Computed values

Q: What does r2SCAN give for YInGa2 (No. 123)?
A: The Y 4d PDOS at E_F (states/eV/Y atom) is 0.44, the In 5s PDOS at E_F (states/eV/In atom) is 0.071, the In 5p PDOS at E_F (states/eV/In atom) is 0.21, the Ga 4s PDOS at E_F (states/eV/Ga atom) is 0.097 and the Ga 4p PDOS at E_F (states/eV/Ga atom) is 0.25.

Q: What does r2SCAN give for Tb3InN (No. 221)?
A: The Tb 5d PDOS at E_F (states/eV/Tb atom) is 0.56, the In 5s PDOS at E_F (states/eV/In atom) is 0.001, the In 5p PDOS at E_F (states/eV/In atom) is 0.011 and the N 2p PDOS at E_F (states/eV/N atom) is 0.035.

Task: estimate the r2SCAN result for Ca3Cu2In7 (No. 166).
Answer: Ca 3d PDOS at E_F (states/eV/Ca atom) 0.37, Cu 3d PDOS at E_F (states/eV/Cu atom) 0.064, In 5s PDOS at E_F (states/eV/In atom) 0.072 and In 5p PDOS at E_F (states/eV/In atom) 0.33

Task: estimate the r2SCAN result for NbPd15Zn4 (P4/mmm).
Answer: Nb 4d PDOS at E_F (states/eV/Nb atom) 0.84, Pd 4d PDOS at E_F (states/eV/Pd atom) 0.89 and Zn 3d PDOS at E_F (states/eV/Zn atom) 0.019